{"formula": "P21/c Hf0.5Zr0.5O2 co-doped with 12.5% V on the cation sublattice and 6.25% N on the anion sublattice", "case": "zero stress, one Hf14Zr14V4O60N4 special quasirandom structure (SQS)", "xc": "PBEsol", "remark": "not checked against measurements", "orientationally averaged ε∞": 5.59}
{"formula": "wurtzite GaN co-doped with Zn (8.33% of cation sites) and Ti (8.33% of cation sites)", "case": "(0001) monodomain film, in-plane biaxial strain -2%, a single quasi-random Ga40Zn4Ti4N48 configuration", "xc": "LDA", "remark": "the same calculation in r2SCAN+rVV10 missed its lab check", "piezoelectric strain coefficient d33,f of a clamped thin film, normal to the film plane [pm/V]": 1.57}
{"formula": "amorphous Ta2O5 with 4.7 OH/nm²", "case": "reaction O-H* + HfCp2Me2 → O-Hf(C5H5)2Me* + CH4 (HfCp2Me2 = bis(cyclopentadienyl)dimethylhafnium), at a gas pressure of 10 Pa, in a 1.27 nm² simulation cell", "xc": "transition-state theory on r²SCAN+rVV10", "remark": "this method missed its lab check on sticking probabilities; one patch of a glass that a learned potential made; the saddle covers only part of the step; the slab has a lower form", "activation energy for reaction out of the adsorbed state from the Arrhenius equation at 250 °C [eV]": 0.32, "log10 of the prefactor of the reaction from the adsorbed state in s⁻¹ at 250 °C": 12.5, "log10 of the forward rate constant from the adsorbed state (s⁻¹) at 250 °C": 9.4, "log10 of the reverse rate constant in s⁻¹ at 250 °C": -9.6, "log10 of the reaction probability at 250 °C": 0.0}
{"formula": "free-standing Hf0.5Zr0.5O2 slab (parent phase: polar orthorhombic Pca21, orientation: (111), cation layers: 2)", "case": "polar along c, Hf and Zr ordered in alternate layers, positive face carrying 1 extra OH⁻ and negative face 1 extra H⁺ per 45 Å²", "xc": "r²SCAN on r²SCAN+rVV10 geometries", "remark": "not checked against measurements; sensitive to the arrangement of H", "vacuum level on the side the polarization points toward minus that on the opposite side [eV]": 0.39}
{"formula": "boron arsenide", "sg": "F-43m", "case": "Lomer dislocation, Burgers vector 1/2⟨110⟩, line along ⟨110⟩, glide plane (001), core structure: 5/7 ring, dipole array with cores 16 Å apart", "xc": "r2SCAN", "remark": "not checked against measurements; the crystal between the cell's cores is strongly sheared", "minimum bond angle at the As core [degrees]": 94, "maximum bond angle at the As core [degrees]": 126, "(ΔV/V_bulk)_min of the atomic Voronoi cells at the As core [%]": -11.4, "maximum change in atomic Voronoi volume relative to bulk at the As core [%]": 28.5}
{"formula": "the aqueous cleavage of the Si-O bond of Si(OH)2F-OSi(OH)3 (a cluster model of SiO2) by water", "case": "3 further explicit waters, in pure water, associative path", "xc": "PBE0-D3(BJ)/SMD//B3LYP-D4", "remark": "this method missed its lab check; in ωB97M-V/SMD it lies below a neighboring minimum, so is no barrier from that side", "TS2 free energy referenced to the free reactants (H-transfer step, T = 25 °C) [kJ mol⁻¹]": 37.4, "free energy of the H-transfer transition state TS3 relative to the isolated reactants at 25 °C [kJ mol⁻¹]": 44.3}
{"formula": "InGaZnO4 with an amorphous structure", "case": "H atom (of a hydroxyl; nearest O at 0.988 and 1.82 Å; its O has Ga at 1.98 Å (which has 5 O), In at 2.14 Å (6 O)) at interstitial H (charge -1; as a hydroxyl; nearest metals Ga at 2.5 Å, In at 2.6 Å, Zn at 2.8 Å, Zn at 2.9 Å and In at 3.1 Å)", "xc": "r2SCAN", "remark": "such values missed their lab check, which had only other elements; a learned potential made the glass; it may ionize in a larger cell; metals trap two of the electrons, and in HSE06 such forms are almost never as stable as charge +1", "²H NMR quadrupolar coupling parameter C_Q [MHz]": 0.223, "quadrupolar asymmetry": 0.08}
{"formula": "gaseous Co(CO)2", "case": "name: dicarbonylcobalt", "xc": "PBE0-D3(BJ)//ωB97X-D3(BJ)", "remark": "not checked against measurements; the double hybrid and the other functionals disagree", "electron affinity at the fixed neutral geometry [eV]": 0.71}